- gas-phase silylation reaction MoCl4 + SiHCl3 → Mo(SiCl3)Cl3 + HCl: PW6B95-D3(BJ)//ωB97X-D3(BJ) (ωB97X-V for some structures) (remark: not checked against measurements) H(TS) − H(separated reactants) at 298 K on the triplet (S = 1) surface 145.2 kJ/mol
- gas-phase reaction SiCl3N(C(CH3)(NCH(CH3)2))(CH(CH3)2) → CH3CH(CH3)NC(CH3)NC(CH3)CH3 + SiHCl3: r2SCAN+rVV10//PBE0-D3(BJ) (remark: the same calculation in ωB97M-V missed its lab check on main-group barriers) single-step activation enthalpy at 298 K 197.9 kJ/mol
- abstraction SiH(CH3)3(g) + O(g) → SiH(CH2)(CH3)2(g) + OH(g): ωB97M-V//ωB97X-D3(BJ) (remark: this method missed its lab check on activation energies) H(TS) − H(separated reactants) at 298 K on the triplet (S = 1) surface 16.5 kJ/mol
- the gas-phase reaction PtCp2 + H2O → PtCp(OH) + CpH: CCSD(T)//PBE0-D3(BJ) (remark: not checked against measurements; the saddle lies below the separated products; the barrier from the reactants' complex may be much higher) enthalpy of activation at 298 K (one step, relative to separated reactants) 66.9 kJ/mol
- the gas-phase addition OsO4 + SiH4 → OsO2(SiH3O)(OH): CCSD(T)//ωB97X-D3(BJ) (remark: not checked against measurements; its basis overbinds saddles with such heavy atoms, so the barrier is probably too low) 298 K activation enthalpy for the singlet channel measured from the separated-reactant asymptote 71.3 kJ/mol
- protolysis reaction Al(CH3)3(g) + CH3CH(CH3)OH(g) → Al(CH3CH(CH3)O)(CH3)2(g) + CH4(g): ωB97M-V//ωB97X-D3(BJ) (remark: this method missed its lab check on activation energies) 298 K activation enthalpy for the singlet channel measured from the separated-reactant asymptote -24.5 kJ/mol
- gas-phase reaction Ru(C2H5)Cp(CO) + Si(OH)2(OSiH3)2 → RuH(OSi(OH)(OSiH3)2)(C2H5)Cp(CO), second reactant: a molecular model of a geminal silanol; surface modeled: silica: r2SCAN-D4//ωB97X-D3(BJ) (remark: not checked against measurements) 298 K activation enthalpy for the singlet channel measured from the separated-reactant asymptote 43.6 kJ/mol
- the gas-phase reaction WF6 + Si(OSiH3)3 → WF5 + SiF(OSiH3)3, second reactant: a molecular model of an E′ centre, which is a threefold Si with an unpaired electron; surface modeled: silica: ωB97M-V//ωB97X-D3(BJ) (remark: not checked against measurements; strong spin-orbit coupling is left out) enthalpy barrier at 298 K with respect to the free reactants on the doublet potential energy surface -1.7 kJ/mol